First-principles data

Compound  System  Functional  Result
[TiCl5(H2O)]²⁻(aq)  octahedral, S = 1/2  ωB97M-V/SMD//B3LYP-D4 with no outer waters  Ti IAO atomic charge 1.05 e; mean IAO partial charge on the Cl ligands -0.64 e; IAO fragment charge of coordinated H2O 0.13 e; most positive IAO partial charge among the hydrogen atoms 0.425 e; unpaired spin population on the Ti atom 0.97
[Ti(C6H4O2)2(OH)2]²⁻(aq)  distorted octahedral, singlet, ligand bound by 4 phenolic O; ligand, in any protonation state: catecholate  ωB97M-V/SMD//B3LYP-D4 with no outer waters  Ti IAO atomic charge 1.46 e; mean intrinsic atomic orbital charge per catecholate ligand -1.23 e; IAO group charge averaged over the hydroxide ligands -0.50 e; most positive IAO partial charge among the hydrogen atoms 0.388 e